rev-vdW-DF2 run on reaction Ru(Me-amd)(CO)2* → Ru(CO)2* + Me-amd* on Ru(0001), Me-amd: N,N'-dimethylacetamidinate (remark: DFT didn't follow the whole path) finished: r(Ru···N) of the scissile bond in the transition structure = 2.81 Å, imaginary frequency of the transition state (magnitude, rigid slab) = 75 cm-1, q_Bader(ads) at the TS = -0.88 e, change in forward activation energy on including zero-point energy = -0.04 eV